First-principles data

single zinc atom on the (100) face of rhodium
functional: r²SCAN+rVV10
remark: this method missed its lab check on barriers; the program warned about an electronic state
hopping diffusion barrier E_hop along the lowest-barrier direction: 0.661 eV

a single Pt adatom on Au(111) under 1.5% of biaxial compression
functional: GGA-PBEsol
remark: not checked against measurements
hopping diffusion barrier E_hop along the lowest-barrier direction: 0.137 eV

single zirconium atom on the (0001) face of osmium
functional: RPBE
remark: the same calculation in r2SCAN+rVV10 missed its lab check on barriers
hopping diffusion barrier E_hop along the lowest-barrier direction: 0.394 eV

a single Au adatom on monolayer h-BN
functional: rev-vdW-DF2
remark: the same calculation in r2SCAN+rVV10 missed its lab check on barriers
hopping diffusion barrier E_hop along the lowest-barrier direction: 0.046 eV